Formula & Space group & System & Functional & Remark & Result \\
\hline
non-crystalline In-Zn oxide of metal composition In:Zn = 5:1 & - & O atom (bonded to 4 In at 2.14 to 2.22 Å) (the lower in coupling of 2 such), defect-free, quenched sample 3 & r2SCAN & such values missed their lab check; a learned potential made the glass & NQCC C_Q for ¹⁷O -1.87 MHz; EFG asymmetry parameter η 0.83 \\
interstitial O atom in the vicinity of the a-HfO2/a-SiO2 interface & - & 5.3 Å into the amorphous HfO2 from interface 1, bonded to 2 O at charge +2, bonded to 3 Hf at charge -2 & HSE06 & one site in one model; a metastable level; this method missed its lab check; includes rebonding & ΔQ (+2/+1) 19.9 amu^½ Å \\
La on Hf's site in a stack of amorphous HfO2 between TiN(001) electrodes & - & 5.4 Å from the electrode's outer plane at interface 1, in the amorphous HfO2, at a site bonded to 6 O, 8.6×10¹³ per cm² & HSE06 & one site in one model; a hybrid's energy for a metal is a doubtful reference; not checked against measurements & defect formation energy (DFE) at the electrode's E_F, w.r.t. La(dhcp) and Hf(hcp) 0.63 eV \\
zinc-blende InP & - & P_i center, net spin 0 μB at charge +1 and 1 μB at charge 0 & HISS & a lower electronic state was found; one vibration describes it poorly; from an extrapolated curve; such barriers missed their lab check, and real ones can be far lower & classical barrier to electron trapping by the defect in charge state +1, from configuration-coordinate curves 0.18 eV; activation barrier for capture of an electron at charge +1, Marcus model 0.03 eV \\
Sr/Ta co-substituted anatase TiO2 with 1 Sr and 2 Ta on the Ti sublattice per 8 f.u. & - & lowest arrangement found, stress-free, space group P1, the ideal anatase cell's axes a ≤ b & LDA & the same calculation in r2SCAN+rVV10 missed its lab check; the cell is polar, so this may be a frozen ferroelectric's response & a-axis soft-mode contribution normalized to the a-axis ionic dielectric constant 0.16 \\
gaseous PbS & - & name: lead monosulfide & binary-encounter-Bethe (BEB) theory on G0W0 levels//ωB97X-D3(BJ) & not checked against measurements; too low, as an outer core shell is left out & total electron ionization cross section at 70 eV 9.12 Å²; total electron ionization cross section at 100 eV 8.16 Å²; total electron ionization cross section at 200 eV 5.75 Å²; total electron ionization cross section at 500 eV 3.08 Å²; total electron ionization cross section at 1000 eV 1.80 Å² \\
amorphous mixed oxide of indium, gallium and zinc in the atomic proportions 1:4:1 & - & O atom (bonded to 2 Ga and 1 Zn; 3.68 Å from the defect) at interstitial H (charge +1; as a hydroxyl; nearest metals Ga at 2.4 Å, In at 2.7 Å, Ga at 3.0 Å, Zn at 3.1 Å and Ga at 3.4 Å) & HSE06 on r2SCAN geometries & such values missed their lab check; a learned potential made the glass & NQCC C_Q for ¹⁷O 5.52 MHz \\
w-AlN & - & Sc_Al-N_i complex, charge +1, spin 1, about Cs symmetry & DD-PBE0 on HSE06 geometries & such values missed their lab check; not corrected for spin contamination; values under 150 MHz may be the supercell's & spin-spin dipolar zero-field splitting parameter D 21097 MHz; absolute value of the rhombic ZFS parameter E (spin-spin part) 12 MHz \\
ZB AsGa & - & Ga_As center, net spin 0 μB at charge 0 and 1 μB at charge -1 & r2SCAN & the spin is unsure; such energies were too low in their lab check & vertical luminescence energy for conduction-band electron capture, initial defect charge 0 0.60 eV; vertical photoionisation energy for electron release from charge state -1 0.79 eV; E_em^vert (h⁺ capture, initial q = -1) 0.17 eV; vertical excitation energy from the VBM to the defect level, initial charge state 0 0.36 eV \\
ZrO2 & Pca21 & interstitial Co & DD-RSH-CAM & a lower state may be missing; a charge may not be stable; a further charge may be stable; this method missed its lab check & lower end of the stable charge-state range -3 e \\
amorphous SiOCN with 11% H (modelled as Si40O40N18C10H14) & - & reaction Si-O + HCl → Si-Cl + H-O of one molecule with one Si-O bond, at one 1.62 Å bond picked as typical, with the attacked Si bonded to 3 O and 1 N, and the leaving O to 2 Si at an angle of 120° to the bond & r2SCAN+rVV10 & the glass is a bond-switching model; the attacked bond doesn't fully break & ZPE-corrected minus uncorrected reaction energy (both measured from the free gas and the empty glass) 0.13 eV \\
GaAlSb2 & P-4m2 & Bi on Ga's site, an ordered alloy & DD-RSH-CAM & spin-orbit coupling matters here, and is left out & (1+/0) level relative to the valence band maximum 0.51 eV; donor ionization energy (1+/0) 0.65 eV \\